DFT results

One impact of a neutral 75 eV Ar atom on fluorinated m-HfO2(-111) slab with F coverage of 18.3 nm⁻² (incident along the normal, aimed at a point 0.1 Å from the middle of the widest gap between the top atoms, on a line that passes 1.73 Å from F 1.0 Å above the top and 1.85 Å from F 0.3 Å above the top, slab at 0 K, depths below the host's highest atom, negative above it) was studied in r2SCAN molecular dynamics (remark: one trajectory, not a mean), where its rise in potential energy 0.7 fs into the simulation equals -0.03 eV, its rise in potential energy 4.1 fs into the simulation equals -0.01 eV, its rise in potential energy 7.5 fs into the simulation equals 0.39 eV, its rise in potential energy 11 fs into the simulation equals 2.44 eV, its rise in potential energy 14.5 fs into the simulation equals 11.36 eV and its rise in potential energy 19.5 fs into the simulation equals 54.44 eV.